HSE06 gives a Si dangling bond (three O back-bonds) near the interface of nitrided SiO2 on Si0.75Ge0.25(110), the Si0.75Ge0.25 being strained to Si (6.1 Å into the amorphous SiO2 from interface 1, total charge +1, reaction: Si-H + H on an anion → bare Si + H2) (remark: one path at one site in one model; this method missed its lab check) an EIS relative to isolated DB⁰ + H2(g) + h⁺ at the Si0.75Ge0.25 VBM of -0.71 eV, an E_saddle w.r.t. isolated dangling bond (q = 0) + H2(g) + hole at the Si0.75Ge0.25 VB edge of -0.16 eV and an energy of the reaction end point, taking the isolated charge-neutral dangling bond plus H2(g) plus a hole at the Si0.75Ge0.25 VBM as zero of -0.31 eV.